Calculated properties

- BPSG with an atomic ratio B:P:Si = 3:2:14 (modeled as Si28B6P4O75), reaction Si-O + NH3 → Si-NH2 + H-O of one molecule with one Si-O bond, attack on Si bonded to 4 O, cleaving one typical 1.61 Å bond to O that bridges 2 Si at 150°: r2SCAN on r2SCAN+rVV10 geometries (remark: not checked against measurements; the glass is a bond-switching model; other bonds change too) pre-reactive complex energy relative to the separated reactants (free molecule and empty glass) -0.14 eV
- hydrogenated amorphous silicon carbonitride (SiCN:H) with 39% H (modelled as Si36N22C28H54), reaction Si-C + NH3 → Si-NH2 + H-C of one molecule with one Si-C bond, at one 1.85 Å bond picked as typical, with the attacked Si bonded to 1 N and 3 C, and the leaving C to 1 H and 3 Si at angles of 104°, 111° and 116° to the bond: PBE0-D3(BJ) on r2SCAN+rVV10 geometries (remark: not checked against measurements; the glass is a bond-switching model) pre-reactive complex energy relative to the separated reactants (free molecule and empty glass) -0.38 eV
- amorphous Si2N2O, reaction Si-N + HF → Si-F + H-N of one molecule with one Si-N bond, at one 1.73 Å bond picked for a low transition state, with the attacked Si bonded to 3 O and 1 N, and the leaving N to 3 Si at angles of 116° and 123° to the bond: rev-vdW-DF2 on r2SCAN+rVV10 geometries (remark: not checked against measurements; a learned potential made the glass) pre-reactive complex energy relative to the separated reactants (free molecule and empty glass) -0.18 eV
- Si27C18O45H54 model of porous organosilicate glass (SiCOH) with two methyls for every three silicon atoms, reaction Si-O + H2O → Si-OH + H-O of one molecule with one Si-O bond, attack on Si bonded to 3 O and 1 C, cleaving one typical 1.63 Å bond to O that bridges 2 Si at 134°: rev-vdW-DF2 on r2SCAN+rVV10 geometries (remark: not checked against measurements; the glass is a bond-switching model) pre-reactive complex energy relative to the separated reactants (free molecule and empty glass) -0.35 eV
- hydrogenated amorphous silicon nitride (SiN:H) with 20% H (modelled as Si44N62H26), reaction Si-H + NH3 → Si-NH2 + H2 of one molecule with one Si-H bond, at one 1.48 Å bond picked for a low transition state, with the attacked Si bonded to H at 1.48, N at 1.72, N at 1.73 and N at 1.75 Å, and the leaving H to 1 Si: rev-vdW-DF2 on r2SCAN+rVV10 geometries (remark: not checked against measurements; the glass is a bond-switching model) pre-reactive complex energy relative to the separated reactants (free molecule and empty glass) 0.24 eV
- a-SiC:H with 42 at.% H (modeled as Si40C44H60), reaction Si-Si + NH3 → Si-NH2 + H-Si of one molecule with one Si-Si bond, at one 2.39 Å bond picked for a low product, with the attacked Si bonded to 1 H, 2 C and 1 Si, and the leaving Si to 2 C and 2 Si at angles of 95°, 115° and 130° to the bond: r2SCAN+rVV10 (remark: not checked against measurements; the glass is a bond-switching model; other bonds change too) pre-reactive complex energy relative to the separated reactants (free molecule and empty glass) -0.11 eV
- 7 at.% F-doped silica glass (SiOF) modeled as Si36F8O68, reaction Si-F + NH3 → Si-NH2 + HF of one molecule with one Si-F bond, one 1.58 Å bond sampled as typical, leaving F initially bonded to 1 Si, attacked Si lying 1.58 Å from its F neighbour and 1.61, 1.61 and 1.61 Å from its three O neighbours: rev-vdW-DF2 on r2SCAN+rVV10 geometries (remark: not checked against measurements; the glass is a bond-switching model) pre-reactive complex energy relative to the separated reactants (free molecule and empty glass) -0.52 eV
- amorphous SiBCN (hydrogen content 8 at.%, cell composition Si28B24N54C8H10), reaction B-C + H2 → B-H + H-C of one molecule with one B-C bond, one representative bond, d(B–C) = 1.57 Å, attacked B bound to 2 N + 1 C, leaving C to 2 B + 2 Si, angles to the bond at C = 108°, 113°, 114°: r2SCAN+rVV10 (remark: not checked against measurements; the glass is a bond-switching model; this glass's gap and easiest reactions may be those of defects) pre-reactive complex energy relative to the separated reactants (free molecule and empty glass) 0.37 eV
- amorphous SiO2 of low density, reaction Si-O + HF → Si-F + H-O of one molecule with one Si-O bond, at one 1.63 Å bond picked for a low product, with the attacked Si bonded to 4 O, and the leaving O to 2 Si at an angle of 160° to the bond: PBE0-D3(BJ) on r2SCAN+rVV10 geometries (remark: not checked against measurements; the glass is a bond-switching model) pre-reactive complex energy relative to the separated reactants (free molecule and empty glass) -0.38 eV
- amorphous SiO2 (OH/Si = 1/6, modeled as Si36O75H6), reaction Si-OH + H2O → Si-OH + H2O of one molecule with one Si-OH bond, single site chosen for low TS energy, bond length: 1.62 Å, attacked Si coordination: 4 O, leaving O coordination: 1 H + 1 Si, bond angle at that O: 114°: r2SCAN on r2SCAN+rVV10 geometries (remark: not checked against measurements; the glass is a bond-switching model) pre-reactive complex energy relative to the separated reactants (free molecule and empty glass) -0.66 eV